First-principles data

Q: What does r2SCAN+rVV10 give for Rb$_{2}$NaLiTe$_{2}$ [Ibam]?
A: The distance between the nearest lithium and tellurium atoms is 2.92 Å, the distance between the nearest sodium and tellurium atoms is 3.08 Å and the distance between the nearest rubidium and tellurium atoms is 3.65 Å.